With GGA-PBEsol, we obtain for SrGeS2 [R-3m] a lowest optical phonon at the zone centre (negative if imaginary) of 24.40 cm⁻¹, a mean electronic relative permittivity of 8.835 and a long-wavelength refractive index (mean over directions) of 2.973.